cubic Y2O3, (Al_{Y} + Hf_{Y}) complex, charge 0, spin 1/2, on the Y site with 6 O at a mean 2.28 Å and the Y site with 6 O at a mean 2.28 Å, about C1 symmetry, nucleus: Y with 6 O at 2.26 to 2.35 Å, 3.8 Å from the atom with the most spin by DFT-HSE06 (remark: hardly checked against measurements for such a metal; the orbital term is left out, and may be large; the isotropic part lacks core polarization) → isotropic hyperfine constant a of yttrium-89 -20.9 MHz, anisotropic ⁸⁹Y hyperfine parameter b (A∥ = a + 2b) -2.59 MHz